Compound, Case, Theory, Remark, Result
antiparallel-stacked heterobilayer of MgCl2 atop GaS with the stacking sequence AbbA AcB, "stacking listed bottom to top, anions in uppercase, layers strained to a common in-plane lattice constant", LDA, not checked against measurements, total energy minus that of the AbbA BaC structure 40.05 meV per unit cell; interlayer gap Δz between the interfacial atomic planes 3.643 angstrom; potential step ΔV (upper minus lower vacuum) 38.4 mV
antiparallel bilayer of CdI2-type ZnCl2 on GaS in AbbA CbA stacking, "stacking listed bottom to top, anions in uppercase, layers strained to a common in-plane lattice constant", LDA, not checked against measurements, total energy minus that of the AbbA BaC structure 1.58 meV per unit cell; interlayer gap Δz between the interfacial atomic planes 3.008 angstrom; potential step ΔV (upper minus lower vacuum) 109.3 mV; interlayer shear phonon frequency with the layers treated as rigid 16.7 cm⁻¹; interlayer breathing frequency ωLB in the rigid-layer model 31.7 cm⁻¹
antiparallel-stacked heterobilayer of MgBr2 atop GaSe with the stacking sequence AbbA AcB, "stacking listed bottom to top, anions in uppercase, layers strained to a common in-plane lattice constant", HSE06-D3(BJ) on r²SCAN+rVV10 geometries, "not checked against measurements; sensitive to the layer spacing, which this method didn't relax", total energy minus that of the AbbA BaC structure 78.86 meV per unit cell
bilayer of PtSSe (S-Pt-Se from the bottom) on GaS midway between AbbA BaC and AbbA CbA stacking, "stacking listed bottom to top, anions in uppercase, layers strained to a common in-plane lattice constant", LDA, not checked against measurements, total energy minus that of the AbbA BaC structure 12.51 meV per unit cell; interlayer gap Δz between the interfacial atomic planes 2.983 angstrom; potential step ΔV (upper minus lower vacuum) 496.0 mV